r²SCAN run on CoSiTi (Pnma, #62) finished: calculated density = 5.80 g/cc, energy relative to competing phases = -39 meV per atom, cohesive energy (E_coh) = 5.46 eV per atom, total DOS at the Fermi energy = 0.45 per eV per atom
r²SCAN run on Au₇Cu₅ (P4/mmm, #123) finished: calculated density = 15.60 g/cc, energy relative to competing phases = 0 meV per atom, cohesive energy (E_coh) = 3.67 eV per atom, total DOS at the Fermi energy = 0.28 per eV per atom